Simulation summary

Within DFT (r2SCAN), oxygen-vacancy–hydrogen complex near the interface of an amorphous HfO2 film on amorphous In3GaZn2O8 (0.8 Å into the amorphous HfO2 from interface 1) (remark: one site in one model; one charge is only metastable; the passivant doesn't stay bonded at the defect; the defect moves or rebonds away from this site; the same calculation in HSE06 missed its lab check) is found to have an Et − Ev (+3/+1), a-In3GaZn2O8 of 1.84 eV.